Q: What does r2SCAN give for a Ga atom (bonded to 4 O; 3.73 Å from the defect) at interstitial H (charge -1; as a hydroxyl; nearest metals Ga at 2.4 Å, Ga at 2.4 Å, In at 2.6 Å, In at 2.7 Å and In at 2.9 Å) in a-InGaZnO4 (cooling rate 3 K/ps) (remark: such values missed their lab check; a learned potential made the glass; metals trap two of the electrons, and in HSE06 such forms are almost never as stable as charge +1; the sign means little, as η is near 1)?
A: The C_Q(⁷¹Ga) is -18.4 MHz and the asymmetry parameter of the nuclear quadrupole interaction is 0.96.